{"formula": "CsMgSb", "sg": "P4/nmm", "xc": "r²SCAN", "mean electron effective mass [m_e]": 0.31}
{"formula": "ScGa3Al2N6", "sg": "P-4m2", "xc": "HSE06+BSE", "refractive index at 589 nm with excitons": 2.396}